At the MGGAC level, Ta substituting for Pd in L12 FePd3 (Pm-3m) (1 in 24) (remark: doubtful: the average over energy may be far from the value at the Fermi level itself, and can even change the other way) shows a density of states within about 0.4 eV of the Fermi level of 0.693 states/eV per atom and a spin polarisation near the Fermi level of -49.25 %.
According to DFT (PBEsol), the aluminum gallium boride AlGaB4 (Immm, orthorhombic) has a density of states within about 0.4 eV of the Fermi level of 0.133 states/eV per atom and an energy of mixing from AlB2 and GaB2 in the P6/mmm structure of 12.40 meV/atom.
At the HISS level, the scandium sulfide Sc2S (P4/nmm, tetragonal) shows a density of states within about 0.4 eV of the Fermi level of 0.485 states/eV per atom.
According to hybrid DFT (HSE06), Ga incorporated on the Sb sublattice (site 3 of 3) in lanthanum nickel antimonide La4Ni3Sb8 (Fmm2, orthorhombic) (1-in-16 replacement) has a density of states within about 0.4 eV of the Fermi level of 0.371 states/eV per atom.
According to HISS, Zr substituting for In in Nb3In (Pm-3n) (1 in 8) has a density of states within about 0.4 eV of the Fermi level of 0.872 states/eV per atom.
At the DFT (r2SCAN) level, Co2RhNiAgAl5 (Amm2) shows a density of states within about 0.4 eV of the Fermi level of 0.383 states/eV per atom.
According to optB86b-vdW, S substituting for Se (next to 3 Pd) in PtPd2Te4Se2 (Cm) (1 in 6) (remark: doubtful: the average over energy may be far from the value at the Fermi level itself, and can even change the other way) has a density of states within about 0.4 eV of the Fermi level of 0.409 states/eV per atom.
At the TM level, a neutral Ag vacancy (site 3 of 3) in Pd3Ag2Al (C2/m) (36-atom cell) shows a density of states within about 0.4 eV of the Fermi level of 0.278 states/eV per atom.
At the DFT (PBEsol) level, Sr2CaGa2Ge2 (Immm) shows a density of states within about 0.4 eV of the Fermi level of 0.335 states/eV per atom.
According to hybrid DFT (HSE06), Sc2Ir3Ga (P-3m1) has a density of states within about 0.4 eV of the Fermi level of 0.083 states/eV per atom.
According to hybrid DFT (HSE06), Nb incorporated on the Ti sublattice in hafnium titanium indium nitride HfTiInN (P-3m1, trigonal) (1-in-8 replacement) has a density of states within about 0.4 eV of the Fermi level of 0.311 states/eV per atom.
At the MS0 level, a two-dimensional (2D) nanosheet of GeSbTe3 shows a density of states within about 0.4 eV of the Fermi level of 0.501 states/eV per atom.
At the hybrid DFT (HSE06) level, La4SbTe2S (P2/m, monoclinic) shows a density of states within about 0.4 eV of the Fermi level of 0.401 states/eV per atom.
At the DFT (LDA) level, Nb incorporated on the Hf sublattice (site 1 of 3) in Hf3Ti2Se9Te (P3m1, trigonal) (1-in-9 replacement) shows a density of states within about 0.4 eV of the Fermi level of 0.343 states/eV per atom.
At the rVV10 level, P incorporated on the Te sublattice (site 2 of 4) in AsTe2 (P21, monoclinic) (1-in-24 replacement) shows a density of states within about 0.4 eV of the Fermi level of 0.421 states/eV per atom.
At the DFT (LDA) level, the neutral Mn vacancy (14-fold site) in Mn6BGe2 (P-62m, hexagonal) (27-atom simulation cell) shows a density of states within about 0.4 eV of the Fermi level of 0.836 states/eV per atom, a spin polarisation near the Fermi level of -9.29 %, a net spin moment of the cell of 47.71 μB and a largest spin moment on one atom of 3.288 μB.
According to BEEF-vdW, a neutral Nb vacancy (next to 3 S and 3 Se) in Nb2Sn2S7Se (P3m1) (36-atom cell) has a density of states within about 0.4 eV of the Fermi level of 0.271 states/eV per atom.
According to hybrid DFT (HSE06), In incorporated on the Zn sublattice in Au-Cu-Zn compound AuCu2Zn (P4/mmm, tetragonal) (1-in-8 replacement) has a density of states within about 0.4 eV of the Fermi level of 0.243 states/eV per atom.
According to r2SCAN+SOC, the magnesium molybdenum silicide MgMo2Si2 (P4/mbm, tetragonal) has a density of states within about 0.4 eV of the Fermi level of 0.188 states/eV per atom.
At the DFT (LDA) level, Si incorporated on the As sublattice in Al4N2PAs (P3m1, trigonal) (1-in-4 replacement) shows a density of states within about 0.4 eV of the Fermi level of 0.085 states/eV per atom.
According to hybrid DFT (HSE06), the Y-Sc-Rh-Pd compound YSc5Rh3Pd3 (Imm2, orthorhombic) has a density of states within about 0.4 eV of the Fermi level of 0.462 states/eV per atom and an energy of mixing from Sc2RhPd and Y2RhPd in the Fm-3m structure of 16.36 meV/atom.
According to DFT (PBEsol), the neutral Au self-interstitial in Pd-Au-In compound Pd3Au12In (P4/mmm, tetragonal) (32-atom simulation cell) has a density of states within about 0.4 eV of the Fermi level of 0.309 states/eV per atom.
At the DFT (PBEsol) level, the Ta-Mo-W compound Ta12MoW5 (P-1, triclinic) (near configuration) shows a density of states within about 0.4 eV of the Fermi level of 0.908 states/eV per atom and an interaction energy of the pair (negative for attraction) of 0.003 eV.
At the DFT (PBEsol) level, the neutral C vacancy in Si3CGe2 (Cm, monoclinic) (36-atom simulation cell) shows a density of states within about 0.4 eV of the Fermi level of 0.153 states/eV per atom.
At the r2SCAN+rVV10 level, Li incorporated on the Ge sublattice in TaGe2 (tantalum digermanide) (P3212, trigonal) (1-in-18 replacement) shows a density of states within about 0.4 eV of the Fermi level of 0.281 states/eV per atom.
At the hybrid DFT (HSE06) level, K substituting for Ba (site 1 of 2) in Ba3YHf2O9 (P-3m1) (11.1% K) (remark: doubtful: a missing or small moment may come from starting with too little spin, or none) shows a density of states within about 0.4 eV of the Fermi level of 0.536 states/eV per atom.
According to hybrid DFT (HSE06), the Sc-Pt-Ni-Zn compound Sc4Pt2NiZn (R-3m, rhombohedral) has a density of states within about 0.4 eV of the Fermi level of 0.498 states/eV per atom.
At the hybrid DFT (HSE06) level, Cs2CuAgCrTe4 (Cm) shows a density of states within about 0.4 eV of the Fermi level of 0.294 states/eV per atom, a spin polarisation near the Fermi level of 15.23 %, a largest spin moment on one atom of 3.498 μB and an energy of mixing from Cs2Cu2CrTe4 and Cs2Ag2CrTe4 in the C2/m structure of 9.589 meV/atom.
According to DFT (r2SCAN), Sb incorporated on the Si sublattice (site 1 of 2) in barium nickel silicide Ba2NiSi3 (P-62m, hexagonal) (1-in-18 replacement) has a density of states within about 0.4 eV of the Fermi level of 0.343 states/eV per atom.
At the SOGGA level, neutral C in an interstitial position in Sr-Rh-Ni-Ga compound SrRhNiGa2 (I-4m2, tetragonal) (25-atom simulation cell) shows a density of states within about 0.4 eV of the Fermi level of 0.482 states/eV per atom.
At the DFT (r2SCAN) level, the W-Mo-Al compound W2MoAl (P42/mmc, tetragonal) shows a density of states within about 0.4 eV of the Fermi level of 0.390 states/eV per atom.
At the DFT (r2SCAN) level, Y substituting for Zr in ZrTiTe4 (P2/m) (1 in 4) shows a density of states within about 0.4 eV of the Fermi level of 0.287 states/eV per atom.